- sulfur segregated at the Mo(110)∥Ti(0001) coincidence interface, 1 solute per 1.05 nm², 15:14 surface unit cell match, twist angle 0.4°, Ti strain 1.4% and -0.6%: DFT-r2SCAN (remark: this method missed its lab check; an idealized interface, with no sites tried inside the Ti; the partner has distorted; a lower, rearranged form isn't counted; the host has moments that may be an artifact) ΔW$_{sep}$ per solute atom (Rice-Wang), solute on the Ti fracture surface, negative for embrittlement -1.25 eV, change in work of separation per area for cleavage that leaves the solute on titanium -0.19 J/m2
- Si at the coincidence interface of Rh(111) with Ti(0001), one solute atom per 1.00 nm², matched at 16:13 surface cells, rotated by 13.9°, Ti strained by 1.6% and 1.6%: DFT-PBEsol (remark: the same calculation in r2SCAN missed its lab check; an idealized interface, with no sites tried inside the Ti; a lower structure may exist; the conductor would break within itself first) ΔW$_{sep}$ per solute atom (Rice-Wang), solute on the Rh fracture surface, negative for embrittlement -0.64 eV
- interfacial Zn in the Ir(111)/Ti-TiN(111) coincidence interface (Ti-terminated TiN), A = 1.02 nm² per solute, coincidence lattice of 16:13 surface meshes, azimuthal rotation 13.9°, TiN strained by 0.8% and 0.8%: RPBE (remark: the same calculation in r2SCAN missed its lab check; an idealized interface, with no sites tried inside the TiN; the conductor would break within itself first) ΔW$_{sep}$ per solute atom (Rice-Wang), solute on the Ir fracture surface, negative for embrittlement -0.65 eV
- Al atom replacing Mo at the coincident-lattice interface between tetragonal MoSi$_2$(110) and the O-terminated (0001) face of α-quartz SiO$_2$, A = 1.59 nm² per solute, coincidence lattice of 9:7 surface meshes, azimuthal rotation 19°, SiO$_2$ strained by 4.4% and 4%: RPBE (remark: the same calculation in r2SCAN missed its lab check; an idealized interface, with no sites tried inside the SiO2; the partner has distorted; the conductor would break within itself first; the fracture surfaces are metastable; the bare oxygen-rich face may have a lower form) ΔW$_{sep}$ per solute atom (Rice-Wang), solute on the MoSi$_2$ fracture surface, negative for embrittlement -0.37 eV
- Pd at the coincidence interface of Mo(110) with Ta-terminated WC-type TaN(0001), one solute atom per 1.05 nm², matched at 15:14 surface cells, rotated by 0.4°, TaN strained by 1.4% and -0.7%: DFT-PBEsol (remark: the same calculation in r2SCAN missed its lab check; an idealized interface, with no sites tried inside the TaN) ΔW$_{sep}$ per solute atom (Rice-Wang), solute on the TaN fracture surface, negative for embrittlement -1.05 eV
- Ga at the Σ13 (320)[001] symmetric tilt grain boundary in fcc Cu, one solute atom per 0.69 nm²: RPBE (remark: only its sign in r2SCAN was checked against measurements) Rice-Wang change in cleavage work per impurity atom (negative when embrittling), impurity at its minimum-energy site on either cleaved surface -0.23 eV
- Mg segregated at the Σ7 (321)[-111] symmetric tilt grain boundary in fcc Rh, 1 solute atom per 0.81 nm²: DFT-PBEsol (remark: only its sign in r2SCAN was checked against measurements) Rice-Wang change in work of separation per solute atom, solute left in its as-cleaved position (negative if embrittling) -0.29 eV
- P-for-Ru substitution at the coincidence-type interphase boundary between (110)-oriented RuAl and (0001)-oriented Ti, 1 solute per 1.26 nm², 10:18 surface unit cell match, twist angle 5.3°, Ti strain -2.2% and -4.2%: RPBE (remark: the same calculation in r2SCAN missed its lab check; an idealized interface, with no sites tried inside the Ti; the conductor would break within itself first) ΔW$_{sep}$ per solute atom (Rice-Wang), solute on the Ti fracture surface, negative for embrittlement -2.10 eV
- Mo substituting for Ni at the Σ5 (310)[001] symmetric tilt grain boundary in fluorite NiSi2, one solute atom per 0.92 nm²: DFT-r2SCAN (remark: not checked against measurements; may depend strongly on the coverage; the fracture surfaces are metastable; the cut leaves faces that lie above the crystal's plain ones) Rice-Wang change in work of separation per solute atom, solute left in its as-cleaved position (negative if embrittling) 0.63 eV, change in ideal work of separation per area, solute remaining where cleavage leaves it 0.11 J/m2, free surface segregation energy E$_{seg}$ (bulk NiSi$_2$ substitutional reference, solute not moved from its as-cleaved site, exothermic negative) -0.33 eV
- W substituting for Si at the coincidence interface of C54 TiSi$_2$(001) with bcc Ta(110), one solute per 1.18 nm² of interface, 6:15 commensurate surface cells, twist angle 10.7°, in-plane strains of 1.6% and 0.2% in Ta, axes chosen so that a < b < c: DFT-r2SCAN (remark: this method missed its lab check; an idealized interface, with no sites tried inside the Ta; the conductor would break within itself first) ΔW$_{sep}$ per solute atom (Rice-Wang), solute on the TiSi$_2$ fracture surface, negative for embrittlement 0.23 eV, change in work of separation per unit area, solute on the TiSi$_2$ fracture surface 0.03 J/m2
- Ca at the Mo Σ3 (111) symmetric tilt GB with [1-10] tilt axis (bcc), 1 solute atom per 0.69 nm²: DFT-PBEsol (remark: only its sign in r2SCAN was checked against measurements) Rice-Wang change in cleavage work per impurity atom (negative when embrittling), impurity at its minimum-energy site on either cleaved surface -3.31 eV
- Pd at the Ir(111)/α-quartz SiO$_2$(0001) coincidence interface with O-terminated SiO$_2$, A = 0.83 nm² per solute, coincidence lattice of 13:4 surface meshes, azimuthal rotation 13.9°, SiO$_2$ strained by -0.4% and -0.4%: RPBE (remark: the same calculation in r2SCAN missed its lab check; an idealized interface, with no sites tried inside the SiO2; the partner has distorted; the fracture surfaces are metastable; the bare oxygen-rich face may have a lower form) ΔW$_{sep}$ per solute atom (Rice-Wang), solute on the Ir fracture surface, negative for embrittlement 0.33 eV
- carbon segregated at the Cu(111)∥Mo(110) coincidence interface, 1 solute per 1.11 nm², 10:8 surface unit cell match, twist angle 5.3°, Mo strain 0.3% and -1.7%: DFT-r2SCAN (remark: this method missed its lab check; an idealized interface, with no sites tried inside the Mo; the conductor would break within itself first) ΔW$_{sep}$ per solute atom (Rice-Wang), solute on the Cu fracture surface, negative for embrittlement 1.67 eV, change in work of separation per area for cleavage that leaves the solute on copper 0.24 J/m2
- Zn at the Mo(110)/TiN(111) coincidence interface with Ti-terminated TiN, A = 0.98 nm² per solute, coincidence lattice of 14:13 surface meshes, azimuthal rotation 0.8°, TiN strained by 0.2% and -2.7%: RPBE (remark: the same calculation in r2SCAN missed its lab check; an idealized interface, with no sites tried inside the TiN) ΔW$_{sep}$ per solute atom (Rice-Wang), solute on the Mo fracture surface, negative for embrittlement -0.71 eV
- V at the (11-22)[1-100] symmetric tilt grain boundary of hcp Ru, 1 solute atom per 0.95 nm²: RPBE (remark: only its sign in r2SCAN was checked against measurements) Rice-Wang change in cleavage work per impurity atom (negative when embrittling), impurity at its minimum-energy site on either cleaved surface -0.31 eV
- P solute at the Cu(111)∥BLG coincidence-lattice interface, interfacial area of 0.66 nm² per solute, 12:13 surface-cell matching, rotated 16.1°, strains of -1.5% and -1.5% applied to the graphene: RPBE+D4 (remark: the same calculation in r2SCAN missed its lab check; an idealized interface, with no sites tried inside the graphene) per-solute change in Griffith work of fracture with the solute retained on the graphene surface (Rice-Wang theory, negative if embrittling) 4.93 eV